First-principles data

We ran DD-PBE0 on HSE06 geometries on F on O's site next to N on O's site in HfO2 in Pca21 (charge +1, spin 1/2, on the O site with 3 Hf at a mean 2.10 Å and the O site with 3 Hf at a mean 2.10 Å, about C1 symmetry, nucleus: N with 3 Hf at 2.10 to 2.20 Å, part of the defect and with the most spin) (remark: the electron may be partly the host's own) and found that its isotropic ¹⁴N hyperfine coupling a is 18.7 MHz, its axial ¹⁴N hyperfine coupling b (A∥ = a + 2b) is 37.1 MHz, its quadrupole coupling eQVzz/h of ¹⁴N is 5.90 MHz and its net spin on the atom (in its Voronoi cell) is 0.836 electrons.
We ran HSE06 on the (B_{Al}–Y_{Al}) defect complex in 2H-aluminum nitride (charge -1, spin 1/2, about Cs symmetry, nucleus: N with 1 B at 1.59 Å and 3 Al at 1.91 to 1.92 Å, 1.59 Å from the atom with the most spin, mean of 2 alike) and found that its isotropic ¹⁴N hyperfine coupling a is 14.0 MHz, its axial ¹⁴N hyperfine coupling b (A∥ = a + 2b) is 1.91 MHz, its quadrupole coupling eQVzz/h of ¹⁴N is 1.44 MHz, its field-gradient asymmetry η is 0.11, its net spin on the atom (in its Voronoi cell) is 0.045 electrons and its net s spin on the atom (in its PAW sphere) is 0.004 electrons.